compound; space group; system; functional; remark; result
ScNi2B2C; I4/mmm; (100) surface, 5.0 Å film; PBEsol+DMFT; -; "largest persistent d-electron local moment in the paramagnet 0.077 μB; largest equal-time local magnetic moment of any d shell 1.047 μB; quasiparticle mass renormalization 1.191"
L12-ordered CoPt3; -; -; PBEsol+DMFT; -; "largest persistent d-electron local moment in the paramagnet 1.679 μB; largest equal-time local magnetic moment of any d shell 1.952 μB"
FeRhPdZn; F-43m; point defect Al_Fe, 1 in 8; PBEsol+DMFT; -; "largest persistent d-electron local moment in the paramagnet 2.886 μB; largest equal-time local magnetic moment of any d shell 3.009 μB"
La2CrGa6; Fm-3m; -; PBEsol+DMFT; not the ground state; "largest persistent d-electron local moment in the paramagnet 3.255 μB; largest equal-time local magnetic moment of any d shell 3.545 μB"
Hf3Pd4Bi2Sb2; Fmm2; vanadium at the Hf position (site 2 of 2), 1 in 9; PBEsol+DMFT; -; "largest persistent d-electron local moment in the paramagnet 2.773 μB; largest equal-time local magnetic moment of any d shell 3.261 μB"
HfZrPd2Ge4; P4mm; -; PBEsol+DMFT; -; "largest persistent d-electron local moment in the paramagnet 0.039 μB; largest equal-time local magnetic moment of any d shell 0.756 μB; quasiparticle mass renormalization 1.018"
Ni6In2N; Fm-3m; (111) surface, 8.7 Å film; PBEsol+DMFT; -; "largest persistent d-electron local moment in the paramagnet 0.120 μB; largest equal-time local magnetic moment of any d shell 1.046 μB; quasiparticle mass renormalization 1.592"
MoReSn2S8; P1; Ge substituting for Sn (site 1 of 2), 1 in 6; PBEsol+DMFT; -; "largest persistent d-electron local moment in the paramagnet 0.179 μB; largest equal-time local magnetic moment of any d shell 1.768 μB"